monoclinic Ti6C5 (C2/m)
functional: r²SCAN, with faces that a learned potential relaxed and DFT didn't
formation energy of a 5 nm nanoparticle from MLIP-relaxed slabs (no DFT relaxation): -0.748 eV/atom

palmierite-type Sr3V2O8
functional: r²SCAN, with faces that a learned potential relaxed and DFT didn't
formation energy of a 5 nm nanoparticle from MLIP-relaxed slabs (no DFT relaxation): -3.036 eV/atom

AlSi6 (P-3m1)
functional: r²SCAN, with faces that a learned potential relaxed and DFT didn't
formation energy of a 5 nm nanoparticle from MLIP-relaxed slabs (no DFT relaxation): 0.301 eV/atom

monoclinic LiZr30Ge8N10Te4 (P2/m)
functional: r²SCAN, with faces that a learned potential relaxed and DFT didn't
formation energy of a 5 nm nanoparticle from MLIP-relaxed slabs (no DFT relaxation): -1.112 eV/atom

CaCu4Sn (F-43m), face: (1 0 0)
functional: PBEsol, with faces that a learned potential relaxed and DFT didn't
formation energy of a 5 nm nanoparticle from MLIP-relaxed slabs (no DFT relaxation): -0.061 eV/atom

tetragonal Na2Ni2N (P4/mmm), face: (0 0 1)
functional: r²SCAN, with faces that a learned potential relaxed and DFT didn't
formation energy of a 5 nm nanoparticle from MLIP-relaxed slabs (no DFT relaxation): 0.100 eV/atom

orthorhombic Ba2SiO4
functional: r²SCAN, with faces that a learned potential relaxed and DFT didn't
formation energy of a 5 nm nanoparticle from MLIP-relaxed slabs (no DFT relaxation): -3.149 eV/atom

trigonal NaLi5Au3Sn3 (P3m1)
functional: r²SCAN+rVV10, with faces that a learned potential relaxed and DFT didn't
formation energy of a 5 nm nanoparticle from MLIP-relaxed slabs (no DFT relaxation): -0.402 eV/atom

tetragonal BaLa2ZnSe5 (I4/mcm)
functional: r²SCAN+rVV10, with faces that a learned potential relaxed and DFT didn't
formation energy of a 5 nm nanoparticle from MLIP-relaxed slabs (no DFT relaxation): -1.887 eV/atom

orthorhombic SrPtO3 (Pnma)
functional: r²SCAN, with faces that a learned potential relaxed and DFT didn't
formation energy of a 5 nm nanoparticle from MLIP-relaxed slabs (no DFT relaxation): -1.590 eV/atom

tetragonal Fe5Si2Te2 (P4_2/m)
functional: r²SCAN, with faces that a learned potential relaxed and DFT didn't
formation energy of a 5 nm nanoparticle from MLIP-relaxed slabs (no DFT relaxation): 0.191 eV/atom

rhombohedral Sn4Sb3 (R-3m)
functional: r²SCAN+rVV10, with faces that a learned potential relaxed and DFT didn't
formation energy of a 5 nm nanoparticle from MLIP-relaxed slabs (no DFT relaxation): 0.127 eV/atom